At the r2SCAN+rVV10 level, bis(cyclopentadienyl)ruthenium adsorbed on a full inhibitor layer of acetylacetone (enol) (bound by Hacac → C5H7O2* + ½ H2; 3.4 per nm²) on bare TiN(100) (1.78 nm² cell) (remark: not checked against measurements) shows a molecular adsorption energy, E(surface + molecule) − E(surface) − E(molecule) of -0.58 eV. According to r2SCAN+rVV10, a surface Ru atom (bonded to 9 Ru, and to W of the adsorbate; 0.1 Å below the adsorbate-free surface's top heavy atom) beside intact adsorbed WCl5 on Ru(0001) (clean surface) (coverage 0.99 per nm²) (remark: at best metastable, as a reacted form is lower) has a lower end of the Ru–Ru bond-length range of 2.52 angstrom, a largest bonded Ru–Ru distance of 2.74 angstrom and a d(Ru–W_ads) of 2.47 angstrom. According to B2GP-PLYP-D3(BJ)//ωB97X-D3(BJ), cleavage of the CF–N bond in gas-phase FCN (parent molecule: cyanogen fluoride) (remark: not checked against measurements) has a BDE at 0 K of 7.21 eV. At the r2SCAN level, a Zn atom (bonded to 4 O; 3.95 Å from the defect) at an O vacancy (charge +2; the missing O was bonded to 1 Ga and 3 Zn; nearest metals Ga at 2.3 Å, Zn at 2.6 Å, Zn at 3.1 Å, Zn at 3.5 Å and Ga at 3.6 Å) in amorphous InGaZnO4 of low density (5.53 g/cm³) (remark: such values missed their lab check; a learned potential made the glass) shows an electric quadrupole interaction constant C_Q(⁶⁷Zn) of 22.7 MHz and an EFG tensor asymmetry of 0.81. According to ωB97M-V//ωB97X-D3(BJ), gaseous CoF⁻ (anion of: cobalt monofluoride) has a spin multiplicity of the lowest electronic state of 4. At the RPBE ΔSCF on r2SCAN+rVV10 geometries level, a C atom (in CH3S; bonded to 3 H and S) of reacted MeSH (split into CH3S (on W) and H (on W)) on bare W(110) (coverage 0.88 per nm²) (remark: not checked against measurements; other products may be lower) shows a core-level C 1s binding-energy shift (relative to C bonded to 3 H and S in gaseous MeSH, after adding the adsorbate-free surface's work function) of -2.01 eV. According to RPBE//rev-vdW-DF2, *SiBrI₃ → *SiI₃ + *Br on NbSi₂(101̄2) (Si-terminated) (remark: not checked against measurements) has an energy change of the surface reaction, each species adsorbed on its own of -1.22 eV. According to r2SCAN, an O atom (bonded to 3 In and 1 Zn at 1.97 to 2.20 Å) in non-crystalline In–Ga–Zn oxide with [In]:[Ga]:[Zn] = 10:1:1 (defect-free, quenched sample 2) (remark: such values missed their lab check; a learned potential made the glass) has a ¹⁷O C_Q of 1.44 MHz and an EFG tensor asymmetry of 0.64.